| Compound | Space group | Case | Functional | Remark | Result |
|---|---|---|---|---|---|
| Na3DyCl6 | P21/c | - | PET-OMat corrected by r2SCAN+rVV10, by classical dynamics | - | Arrhenius barrier E_act for Na diffusion at a vacancy fraction of 2% on Na sites, by MD with a DFT-corrected force field 0.47 eV; log10 Na self-diffusivity (or upper limit) in MD simulations with a DFT-corrected force field at T = 600 K and 2% Na-site vacancy concentration -6.91 cm²/s; log₁₀ σ_Na (ionic, 600 K, 2% of Na sites vacant, value or upper limit) -2.33 log₁₀ of S/cm |
| as-grown Ge:Ga (Ga concentration 10^20.48 cm⁻³, growth at 900 °C) | - | - | r2SCAN | in holes, at the solubility limit | log10 of the doping limit in cm⁻³ 20.94 |
| SiO2: α-quartz with 2 N and 1 O added, structure 50bbee | - | - | r²SCAN | - | E_rel (start = 0) -10.14 eV |
| Mg2P3Cl | C2/c | - | r²SCAN | - | total magnetic moment per atom 0.00 μB per atom |
| NaTlO2 | R-3m | - | HSE | - | calculated bandgap energy 1.84 eV |
| CsCaP | P63/mmc | (10-11) surface | r2SCAN+rVV10 | - | ionisation energy 2.13 eV |
| cubic perovskite potassium magnesium fluoride | - | - | PBEsol, fully quasi-harmonic | - | direction-averaged CLTE (PBEsol, full QHA, T = 300 K) 22.5 ppm/K |
| KYO2 | R-3m | - | r²SCAN | - | formation energy -3.02 eV per atom |
| Ta2Se | P4/nmm | - | r2SCAN+rVV10 | - | mass density 12.94 g/cm³; energy above the convex hull of competing phases -15 meV/atom; cohesive energy 7.00 eV per atom; density of states at the Fermi level 0.62 per eV per atom |
| Ag5Ga5Te6S4 | C222 | - | HSE | - | calculated bandgap energy 1.29 eV |
| ThZrIr2Sb2 | R3m | - | r2SCAN+D4 | - | mass density 11.37 g/cm³; energy above the convex hull of competing phases 24 meV/atom |
| 6H-Ba3SrTa2O9 | - | - | r²SCAN | - | E_ST (electron) 0.79 eV; self-trapped electron level depth 2.02 eV; Ta-site electron polaron level below the conduction band edge 2.02 eV |
| Pt2SnSb | P-6m2 | (10-10) face | RPBE | - | ΔE_C (RPBE) 4.02 eV; ΔE_ads(CH3) at the RPBE level 0.71 eV; RPBE adsorption energy difference ΔE_C − ΔE_CH3 3.31 eV |
| K3BN2 | P2_1/c | - | r²SCAN | - | calculated bandgap energy 2.10 eV |
| RbVB2O6 | Pmn21 | - | r²SCAN | - | total magnetic moment per atom 0.00 μB per atom |
| KY2Ga6 | P6/mmm | - | GGA-PBE | - | total magnetic moment per atom 0.00 μB per atom |